Simulation summary

hexagonal gallium oxide (GaO) (P6₃/mmc) by r²SCAN+rVV10 => heat of formation -1.6 eV per atom